DFT (PBEsol) gives an interstitial iron atom (Feᵢ) in V₁₂Al₃C₈ (P6₃/mcm) a binding energy of one added Fe atom of -3.08 eV, a volume that one added Fe atom takes up of 11.2 Å³ and a change of the cell's net moment with one Fe atom added of 1.27 μB.